Simulation summary

gas-phase SiH2Cl2 activation by Cu(acac) leading to the oxidative addition product CuH(SiHCl2)(acac), acac: acetylacetonate by ωB97X-D3(BJ) → Cu partial charge in the first reactant (Hirshfeld scheme) 0.41 e, length of the reacting Si–H bond in the second reactant 1.47 Å, Mayer bond order of the reacting Si-H bond in the second reactant 0.94, Hirshfeld charge at the Si center of the second reactant 0.35 e